{"formula": "cobalt aluminide (110) in contact with alumina(100) (β-gallia type)", "xc": "r²SCAN+rVV10 with HSE06 band edges", "n-type barrier height [eV]": 2.79}
{"formula": "Pm-3m CuAu3(111) on P21 Te2O5(10-1)", "xc": "r²SCAN+rVV10 with HSE06 band edges", "remark": "this method failed a lab check: a barrier's change between two metals on one substrate", "n-type barrier height [eV]": 1.25, "p-type barrier height [eV]": 2.08}
{"formula": "monoclinic Ta2Se3(10-1) on a spinel magnesium orthogermanate (110) substrate", "xc": "r²SCAN+rVV10 with HSE06 band edges", "remark": "this method failed a lab check: a barrier's change between two metals on one substrate", "n-type barrier height [eV]": 1.12, "p-type barrier height [eV]": 4.13}
{"formula": "Ni(001) on LaAlO3(11−20) (rhombohedral perovskite structure)", "xc": "r²SCAN+rVV10 with HSE06 band edges", "n-type barrier height [eV]": 1.57}
{"formula": "molybdenum(110) in contact with silicon nitride (0001) (β-silicon nitride type)", "xc": "r²SCAN+rVV10 with HSE06 band edges", "n-type barrier height [eV]": 3.68}
{"formula": "P63/mmc Co(0001) on P-3m1 La2O3(0001)", "xc": "r²SCAN+rVV10 with HSE06 band edges", "remark": "this method failed a lab check: a barrier's change between two metals on one substrate", "n-type barrier height [eV]": 1.83, "p-type barrier height [eV]": 3.44}
{"formula": "zirconium dodecaboride contact on silicon(001)", "xc": "r²SCAN with HSE06 band edges", "remark": "this method failed its lab check", "n-type barrier height [eV]": 0.52, "p-type barrier height [eV]": 0.60}
{"formula": "tetragonal titanium trialuminide (112) on a cubic aluminum arsenide (110) substrate", "xc": "r²SCAN+rVV10 with HSE06 band edges", "remark": "this method failed a lab check: a barrier's change between two metals on one substrate", "n-type barrier height [eV]": 0.74, "p-type barrier height [eV]": 1.24}
{"formula": "YZn3 on Ge(110)", "xc": "r²SCAN with HSE06 band edges", "remark": "this method failed its lab check", "n-type barrier height [eV]": 0.38, "p-type barrier height [eV]": 0.27}
{"formula": "ScAl3 on N-terminated diamond(001)", "xc": "r²SCAN with HSE06 band edges", "remark": "this method failed its lab check", "n-type barrier height [eV]": 2.88, "p-type barrier height [eV]": 2.42}
{"formula": "copper(001) in contact with alumina(11−20) (corundum type)", "measured": "Cu on Al2O3 (amorphous): Schottky barrier for electrons 3.6 eV (ALD film on (100) Si, not crystallized, internal photoemission)", "xc": "r²SCAN+rVV10 with HSE06 band edges", "n-type barrier height [eV]": 3.27}
{"formula": "TaNi2 contact on SiGe(001)", "xc": "r²SCAN with HSE06 band edges", "remark": "this method failed its lab check", "n-type barrier height [eV]": 0.71, "p-type barrier height [eV]": 0.33}